non-crystalline SiO<sub>2</sub> bearing 4.1 surface OH groups per nm², reaction (O)2Sn(NMe2)2* + H2O → (O)2Sn(NMe2)(OH)* + HNMe2 (co-reactant's ligand exchange; following O-H* + Sn(NMe2)4 → O-Sn(NMe2)3* + HNMe2 and then O-H* + O-Sn(NMe2)3* → (O)2Sn(NMe2)2* + HNMe2; the grafted Sn is bonded to two O of the surface), simulation box cross-sectional area: 1.45 nm2 | HSE06-D3(BJ)//r2SCAN+rVV10 (remark: not checked against measurements; one patch of a glass that a learned potential made) | ΔE<sub>ads</sub> of the pre-reaction complex (negative when bound) -0.65 eV | energy of reaction ΔE<sub>r</sub> (reactants and products both separated) 0.00 eV | overall reaction energy at the most favourable site found (isolated reactants → isolated products) -0.25 eV | energy of the adsorbed products relative to the separated reactants, prior to desorption -1.42 eV | energy change on desorption of the product molecule (adsorbed → gas) 1.43 eV
clean GaAs(111)B-(2×2) surface, reaction H2O(g) → OH* + H* (dissociative adsorption) at two atoms of one trimer (bare As and bare As), slab model with a 1.66 nm² lateral cell | ωB97M-V//r2SCAN+rVV10 (remark: not checked against measurements) | adsorption energy of the reactant before it reacts (negative values mean binding) -0.25 eV
clean AlN(000-1) with a 2×2 Al-adatom reconstruction, reaction GeH4(g) → GeH3* + H* (dissociative adsorption; GeH3 goes to the Al adatom and H to the N rest atom) at an adatom and the nearest rest atom (bare Al and bare N), slab model with a 1.00 nm² lateral cell | rev-vdW-DF2//r2SCAN+rVV10 (remark: not checked against measurements) | adsorption energy of the reactant before it reacts (negative values mean binding) -0.52 eV | product energy referenced to the separated reactants, at the energetically preferred site found -2.71 eV
Ge(111) whose outermost Ge atoms each hold one H, reaction Ge-H* + ZnEt2 → Ge-ZnEt* + C2H6 (ligand exchange on a hydrogen-ended surface), slab model with a 1.25 nm² lateral cell | ωB97M-V//r2SCAN+rVV10 with a CCSD(T) cluster correction (remark: not checked against measurements) | adsorption energy of the reactant before it reacts (negative values mean binding) -0.47 eV | E<sub>rxn</sub> (separated products vs. separated reactants) -1.24 eV | ΔE<sub>rxn</sub> from the separated reactants to the adsorbed products, prior to desorption -1.51 eV | energy needed to release the adsorbed product into the gas phase 0.27 eV
mono-H diamond(100)-(2×1), one H per dimer atom, etch step (*C)2(*CH)CH + OH(g) → (*C)2(*CH)C• + H2O(g) (OH• taking H), periodic surface cell, 1.01 nm² in area | r2SCAN+rVV10 (remark: not checked against measurements) | ΔE<sub>ads</sub> before reaction (negative if bound) -0.33 eV | reaction energy at infinite separation of both reactants and products -0.69 eV | ΔE<sub>rxn</sub> (separated reactants → adsorbed products, before desorption) -1.04 eV | energy of the desorbed gaseous product relative to its adsorbed state 0.35 eV
NiO(100) at zero adsorbate coverage, etch step SF4(g) → F (on 1 Ni) + SF3 (on 2 Ni and 1 O), with the surface's Ni-O parted (SF4 breaking its S-F bond), periodic surface cell, 1.38 nm² in area | ωB97M-V//r2SCAN+rVV10 (remark: not checked against measurements; no Hubbard U; the adsorbed state is a chemically bound adduct; the path starts from an adduct) | ΔE<sub>ads</sub> before reaction (negative if bound) -0.87 eV
AlF<sub>3</sub> in the amorphous phase, ligand transfer F* + B(CH3)3 → CH3* + BF(CH3)2, which hands CH3 to a top Al atom (originally bonded to 5 F), periodic surface cell, 1.39 nm² in area | ωB97M-V//r2SCAN+rVV10 (remark: not checked against measurements; one site of one small amorphous model) | ΔE<sub>ads</sub> before reaction (negative if bound) -0.62 eV | reaction energy at infinite separation of both reactants and products 0.25 eV | ΔE<sub>rxn</sub> (separated reactants → adsorbed products, before desorption) -0.13 eV | energy of the desorbed gaseous product relative to its adsorbed state 0.38 eV
β-Si<sub>3</sub>N<sub>4</sub>(0001) with 6.0 NH and 6.0 Si-H per nm², etch step (*N)2(*NH)SiH + H2O(g) → (*N)2SiH(OH)···*NH2 (H2O adding across the Si-N back bond (to *NH)), simulation box with 1.50 nm² in-plane area | rev-vdW-DF2//r2SCAN+rVV10 (remark: not checked against measurements) | ΔE<sub>ads</sub> prior to reaction (< 0 when bound) -0.37 eV | relative energy of the product (separated reactants = 0) 0.54 eV
hydroxylated bixbyite In<sub>2</sub>O<sub>3</sub>(111) with 3.4 bridging OH/nm², reaction OH* + NH3 → NH2* + H2O (surface group's replacement), slab model with a 1.78 nm² lateral cell | HSE06-D3(BJ)//r2SCAN+rVV10 (remark: not checked against measurements) | adsorption energy of the reactant before it reacts (negative values mean binding) -1.10 eV | E<sub>rxn</sub> (separated products vs. separated reactants) 0.22 eV | ΔE<sub>rxn</sub> from the separated reactants to the adsorbed products, prior to desorption -0.54 eV | energy needed to release the adsorbed product into the gas phase 0.76 eV
bare monoclinic HfO2(001), etch step *HfBr2 + HBr(g) → *HfBr2-Br + H (on 1 O), where Br is shared with Hf (HBr splitting its H-Br bond; once the site has reacted with 2 HBr), 1.06 nm² cell | RPBE//r2SCAN+rVV10 (remark: not checked against measurements; the surface is metastable, as it has a lower form) | ΔE<sub>ads</sub> before reaction (negative if bound) 0.11 eV
ZnF<sub>2</sub>(110) with one added ZnF<sub>2</sub> unit, ligand transfer F* + BCl3 → Cl* + BFCl2, which hands Cl to the added Zn atom (originally bonded to 5 F), periodic surface cell, 1.65 nm² in area | ωB97M-V//r2SCAN+rVV10 (remark: not checked against measurements) | ΔE<sub>ads</sub> before reaction (negative if bound) -1.51 eV | ΔE<sub>rxn</sub> (separated reactants → adsorbed products, before desorption) -1.46 eV | overall reaction energy for the lowest-energy surface structure found, separated reactants to separated products -1.04 eV
otherwise hydrogen-covered germanium (001)-(2×1) surface, reaction Si2H6(g) → SiH3* + SiH3* (dissociative adsorption; SiH3 goes to the Ge atom and SiH3 to the Sn atom) at neighbouring atoms of two dimers in one row (bare Ge and bare Sn), slab model with a 2.56 nm² lateral cell | HSE06-D3(BJ)//r2SCAN+rVV10 (remark: not checked against measurements) | adsorption energy of the reactant before it reacts (negative values mean binding) -0.66 eV | product energy referenced to the separated reactants -2.21 eV
InP(110) surface, no adsorbates or surface termination groups, reaction H2 → H* + H* (dissociative adsorption), slab model with a 1.47 nm² lateral cell | RPBE//r2SCAN+rVV10 (remark: not checked against measurements) | adsorption energy of the reactant before it reacts (negative values mean binding) 0.05 eV | product energy referenced to the separated reactants 0.48 eV | product energy referenced to the separated reactants, at the energetically preferred site found -0.01 eV
GaF<sub>3</sub> in the amorphous phase, ligand transfer F* + SiCl2(CH3)2 → Cl* + SiFCl(CH3)2, which hands Cl to a top Ga atom (originally bonded to 5 F), periodic surface cell, 1.39 nm² in area | RPBE//r2SCAN+rVV10 (remark: not checked against measurements; one site of one small amorphous model) | ΔE<sub>ads</sub> before reaction (negative if bound) 0.24 eV | reaction energy at infinite separation of both reactants and products -0.74 eV | ΔE<sub>rxn</sub> (separated reactants → adsorbed products, before desorption) -0.10 eV | energy of the desorbed gaseous product relative to its adsorbed state -0.64 eV
α-Al<sub>2</sub>O<sub>3</sub>(0001) slab with a fluorinated surface holding 15.3 F per nm², ligand transfer F* + SiCl(CH3)3 → Cl* + SiF(CH3)3, which hands Cl to a top Al atom (originally bonded to 3 O and 3 F), periodic surface cell, 1.37 nm² in area | r2SCAN+rVV10 (remark: not checked against measurements) | ΔE<sub>ads</sub> before reaction (negative if bound) -0.32 eV | overall reaction energy for the lowest-energy surface structure found, separated reactants to separated products 0.75 eV
bare Pt(111), reaction BH3 → BH2* + H* (dissociative adsorption), 1.07 nm² cell | rev-vdW-DF2//r2SCAN+rVV10 (remark: not checked against measurements; its electronic state is in doubt) | adsorption energy of the reactant before it reacts (negative values mean binding) -2.22 eV